crystal, symmetry, theory, remark, net magnetization [μB per atom]
Li3Pd, Fm-3m, r2SCAN, -, 0.00
BiTeBr (bismuth telluride bromide), P3m1, r²SCAN+D3, -, 0.00
BaLaCuFeO5, P4mm, r²SCAN+U, -, 0.00
KZnP, P213, HSEsol, -, 0.00
Li2Ca3, R-3m, PBE+D3, -, 0.00
Fe6ZnAs, Fm-3m, r2SCAN, -, 2.00
ZrAl4C4, R-3m, r2SCAN, -, 0.00
KGdSc4S6, P-3m1, r2SCAN, -, 0.00
Y2ZnPbBi, R-3m, r2SCAN, -, 0.00
LiCu3HfTe4, P-43m, r²SCAN+rVV10, -, 0.00
K2TiV2O8, P-3m1, r²SCAN+rVV10, -, 0.00
Li3Nd2ErSe2S4, P-3m1, r2SCAN, 4f moments left out, 0.00